HSEsol predicts that ordered Ti5Se0.5S3.5 (P1, No. 1) (cell parameters taken from Pt10SeS7) has a density of states within about 0.4 eV of the Fermi energy of 0.578 states/eV per atom.
r2SCAN predicts that intermetallic RhCo2Ni2Al5 (P4/mmm, No. 123) has a bulk modulus K of 192 GPa.
WC gives Ba2NbMoO6 (Fm-3m) (at 20 GPa) (remark: not the ground state; doubtful: the k-mesh, or the interpolation on it, may be too coarse) a density of states within about 0.2 eV of the Fermi energy of 0.312 states/eV per atom.
MACE-MPA-0 (machine-learned potential) predicts that Pb3CdSe4 (P4/mmm) (-2% biaxial strain in the (100) plane) has an E_strain of 5.876 meV atom⁻¹ and an average in-plane stress (tensile positive) of -1.677 GPa.
HSE06 predicts that the thallium lithium titanium chloride Tl2LiTiCl6 (P-3m1, No. 164) has an E_form of -1.6 eV/atom.
HSE06 predicts that the cesium yttrium thallium telluride CsY2TlTe4 (P-6m2, No. 187) (ε_biax = +2.4% in the (0001) plane, all other strains zero) has a theoretical bandgap energy of 1.9 eV.
r2SCAN predicts that MgPb2SeTe2 (I4/mmm, No. 139) has a volume per atom of 31 Å^3/atom.
r2SCAN predicts that AgCu2O10S2 (C2/m, No. 12) (pressurized to 7.5 GPa) has a theoretical bandgap energy of 0.0 eV.
r2SCAN predicts that ordered In0.8Ga0.2As0.2Sb0.8 (Imm2, No. 44) (under biaxial strain of +0.8% in the (001) plane) has a distance from arsenic to the furthest atom in its first coordination sphere of 2.699 Å and an out-of-plane strain ε⊥ for the (001) orientation of -0.846 %.
SOGGA predicts that alpha-NiMoO4 (C2/m) (+2.4% biaxial strain in the (001) plane) has a theoretical bandgap energy of 1.0 eV. Measurements on unstrained NiMoO4 (C2/m) find a band gap of 2.2 eV.
r2SCAN predicts that the vanadium chromium manganese germanide VCrMnGe (F-43m, No. 216) (-3.6% [110] uniaxial strain) (remark: doubtful) has a theoretical bandgap energy of 0.0 eV.
PBEsol predicts that SrSiO3 (Pm-3m) (-1% biaxial strain in the (001) plane) has an E_strain of 2.485 meV atom⁻¹ and an average in-plane stress (tensile positive) of -3.799 GPa.